{"compound": "reaction CoOI2(g) → CoI2(g) + O(g)", "method": "r2SCAN-D4//ωB97X-D3(BJ)", "remark": "not checked against measurements; a ground state's spin is unsure; an electronic state is unsure", "bond dissociation energy (BDE) at 0 K [eV]": 2.52}
{"compound": "amorphous Si3N4 with 4.3 NH2 and 4.3 NH per nm²", "system": "(cyclopentadienyl)tris(dimethylamido)hafnium adsorbed on a full inhibitor layer of 2,2,6,6-tetramethyl-3,5-heptanedione (enol) (bound by Hthd + NH2* → C11H19O2* + NH3; 1.7 per nm²), less one molecule per cell,, 1.16 nm² cell, gas at 10 Pa", "method": "transition-state theory on ωB97M-V//r2SCAN+rVV10", "remark": "not checked against measurements; one patch of a glass that a learned potential made; the reference layer relaxed to a lower form; the slab has a lower form; with estimated vibrations", "common logarithm of the fraction of sites occupied by the intact molecule at equilibrium at 250 °C, disregarding reactions": -5.8}
{"compound": "hydrogen loss from adsorbed CH4 (CH4* → CH3* + H*) on the Ni/Si-terminated NiSi(010) slab with bulk axes b < a < c", "method": "rev-vdW-DF2", "remark": "not checked against measurements", "reaction energy for separately adsorbed reactants and products [eV]": -0.56}
{"compound": "gas-phase dissociative ionization e⁻ + IrCp(CO)2 → Ir(CO)2 + Cp⁺ + 2 e⁻", "method": "PBE0-D3(BJ)//ωB97X-D3(BJ)", "remark": "not checked against measurements", "thermodynamic threshold energy at 0 K [eV]": 12.37}